{"compound": "single interstitial Rb atom in a-SiO2", "system": "Fermi energy at midgap", "method": "r²SCAN+rVV10 on r²SCAN geometries", "remark": "not checked against measurements; a learned potential made the glass", "stable charge state q [e]": 1}
{"compound": "saddle point for the gas-phase HfCl4 + SiHCl3 → Hf(SiCl3)Cl3 + HCl silylation reaction", "system": "on the singlet surface", "method": "ωB97X-D3(BJ)", "length of the developing hydrogen–chlorine bond [Å]": 1.43, "BO_Mayer(H–Cl) of the forming bond": 0.59}
{"compound": "Ga2O3 in the amorphous state", "system": "O atom (bonded to 3 Ga; 2.65 Å from the defect) (the higher in coupling of 2 such) at interstitial H (charge -1; as H on metal; nearest metals Ga at 1.6 Å, Ga at 2.8 Å, Ga at 2.9 Å, Ga at 3.0 Å and Ga at 3.2 Å)", "method": "HSE06 on r²SCAN geometries", "remark": "such values missed their lab check; a learned potential made the glass; usually not the lowest form at this charge", "C_Q (e²qQ/h) of ¹⁷O [MHz]": 6.52}
{"compound": "reaction of adsorbed RuH2(PF3)4 with adsorbed H to form adsorbed RuH(PF3)4 and adsorbed H2 on the (110) surface of CsCl-structured RuSi terminated by both Ru and Si", "method": "harmonic transition-state theory on optB88-vdW//rev-vdW-DF2", "remark": "the same calculation in rev-vdW-DF2 missed its lab check on barriers; only an estimate, as no saddle converged", "200 °C forward rate constant per site at unit coverages, log10(k/s⁻¹)": 8.8, "300 °C forward rate constant per site at unit coverages, log10(k/s⁻¹)": 9.5, "400 °C forward rate constant per site at unit coverages, log10(k/s⁻¹)": 10.0, "log10 of the reverse rate constant in s⁻¹ at 300 °C, per site at unit coverages": 10.0}